DFT-r2SCAN predicts that zirconium selenide (ZrSe) (P63mc) has a ΔE (vs. P-6m2 phase) of 575.7 meV per atom.